Crystal & Symmetry & Theory & Remark & Energy of mixing from ZnCN2 and ZnCP2 in the I-42d structure [meV/atom] \\
\hline
ZnCPN & #43 & HSE06 & doubtful: the cell and its end members may not have kept one structure & 11.05 \\